First-principles data

a Pca2_1 Hf₀.₅Zr₀.₅O₂ (011) slab in vacuum (12 cation layers) (spontaneous polarization along c, Hf/Zr/Hf/Zr plane sequence, 3 H₂O/37 Å² adsorbed on each face, 1 H⁺/37 Å² shifted from the + face to the − face) was studied in r²SCAN+rVV10 (remark: not checked against measurements), where its diagonal component of the surface stress tensor along the 5.25 Å cell edge (tension positive) equals -0.34 N/m, its surface stress τ transverse to the 5.25 Å unit-cell edge (τ > 0 tensile) equals 1.04 N/m and its shear surface stress along the 5.25 Å cell edge (absolute value) equals 0.06 N/m.

Within PBEsol on r²SCAN+rVV10 geometries, perovskite SrTiO₃ with 1 Ti replaced by Zn and 2 Sr by La in a supercell of 4 formula units (minimum-energy configuration among those sampled, fully optimized, P1 symmetry, a ≤ b ≤ c in pseudocubic notation) (remark: not checked against measurements) is found to have an average Born effective charge of Sr along the a axis of 2.59 e, a ⟨Z*bb⟩ of Sr of 2.56 e, an average c-axis Born charge of strontium of 2.77 e, an average Born effective charge of La along the a axis of 4.46 e, a ⟨Z*bb⟩ of La of 4.37 e and an average c-axis Born charge of lanthanum of 3.88 e.